compound & symmetry & case & method & remark & result \\
\hline
VRu2NiSi2 & Pmc2_1 & - & PBE & - & energy of formation -0.5 eV/atom \\
awaruite (Ni3Fe) & - & - & PBE & doubtful & mean Fermi velocity 3.165 10⁵ m/s \\
ordered In0.75Ga0.25Se & - & 2D sheet, in-plane ε_xx = ε_yy = +1% & PBEsol & doubtful & ionization energy 5.9 eV \\
HfSi2O6 & C222 & - & PBE0@PBE & - & theoretical smallest direct gap 7.638 eV \\
Li14MnFeO9 & P1 & - & PBE+U & - & energy of formation -2.0 eV/atom \\
wurtzite BP & - & - & MACE-MPA-0 (machine-learned potential) & - & elastic constant C44 81.37 GPa \\
GeSi2O6 & C2 & - & rigid-ion Morse (force field) & - & bulk modulus 28 GPa \\
ordered GaP0.2As0.8 & I-4 & - & MACE-MPA-0 (machine-learned potential) & without LO-TO splitting & top optical phonon 335 cm-1 \\
wurtzite CdSe & - & uniaxial strain ∥ [0001]: +3%, transverse dimensions constant & Stillinger-Weber (force field) & - & energy relative to the unstrained cell 7.640 meV/atom; uniaxial stress, positive in tension 2.905 GPa \\
NaGe3P3 & Pmc2_1 & - & PBE & - & longest distance from P to its first shell of neighbours 2.430 Å \\
Cs2AuInBr6 & Fm-3m & in the Rb2AuInBr6 lattice & PET-OMAD-S (machine-learned potential) & - & lowest optical phonon at the zone centre (negative if imaginary) 21.71 cm⁻¹ \\
Pb7Sn & P3m1 & - & PBE & without LO-TO splitting & top optical phonon 131 cm-1 \\
GeScSbTe4 & I-4m2 & - & PBE & - & volume 31 Å³/atom \\
BAl3Sb4 & Pmm2 & at p = 3 GPa & CHGNet 0.3.0 (machine-learned potential) & - & volume 24 Å³/atom \\
MnFePt3Ni3 & P-4m2 & - & PBE & - & net moment 1.2 μB/atom \\
SnGeSi2O8 & Pm & - & PBEsol & - & mean electron mass 0.32 m_e \\
CuSnO2 & Imma & (100) plane strained biaxially by -1% & PBEsol & - & volume 16 Å³/atom \\
Ir4CoCu4Al7 & Cmm2 & -0.75% biaxial strain in the (100) plane & LDA & - & net moment 0.1 μB/atom \\
Ba8As4OH2 & I4/mmm & - & MACE-MPA-0 (machine-learned potential) & without LO-TO splitting & top optical phonon 960 cm-1 \\
MoSTe & R3m & (0001) plane strained biaxially by +1.5% & PET-OMAD-S+D3(BJ) (machine-learned potential) & - & volume 20 Å³/atom \\
Hf7NbC4 & R3m & - & PBEsol & - & density of states within about 0.4 eV of the Fermi level 0.435 states/eV per atom \\
In3GaSe3S & P3m1 & -4.5% biaxial strain in the (0001) plane, other dimensions held & B3LYP & - & theoretical band gap 2.3 eV \\
LuTaO4 & Cmmm & - & PBEsol & without LO-TO splitting & top optical phonon 815 cm-1 \\
Sr2Mn2ZnSb3 & I4mm & - & PBEsol & - & theoretical band gap 0.0 eV \\